Simulation summary

tetragonal sodium mercury oxide Na2HgO2 (I4/mmm, #139), N at the O position
functional: r2SCAN with HSE06 band edges
(2+/+) charge transition level above the VBM: 0.57 eV
(2+/+) charge transition level below the CBM: 2.39 eV
(+/0) charge transition level above the VBM: 0.81 eV
(+/0) charge transition level below the CBM: 2.15 eV
(0/-) charge transition level above the VBM: 2.44 eV
(0/-) charge transition level below the CBM: 0.52 eV

Ag3BiO3 (I41), C on O's site, site 8b at 0.04 0.91 0.66
functional: HSE06
(2+/+) charge transition level above the VBM: 0.69 eV
(2+/+) charge transition level below the CBM: 1.93 eV

cubic cadmium zinc telluride Cd3ZnTe4 (P-43m, #215), H in an interstitial position
functional: HSE06
(+/-) charge transition level above the VBM: 1.20 eV
(+/-) charge transition level below the CBM: 0.51 eV

cristobalite-like boron phosphate, Ge at the B position
functional: r2SCAN with HSE06 band edges
remark: further charges may be stable
(+/0) charge transition level above the VBM: 5.41 eV
(+/0) charge transition level below the CBM: 4.10 eV
(0/-) charge transition level above the VBM: 5.64 eV
(0/-) charge transition level below the CBM: 3.88 eV